Formula	Space group	System	Method	Remark	Calculated band gap [eV]
PbCdS2	No. 160	-	r2SCAN meta-GGA	-	1.37
Hf3SnO8	No. 121	-	DFT (PBEsol)	doubtful	3.65
WMo3S8	Pmm2	on the lattice of WMo3Se8	HSE06 hybrid DFT	-	0.93
ordered In0.25Al0.75P0.5As0.5	No. 42	-	HSE06@PBE	-	1.94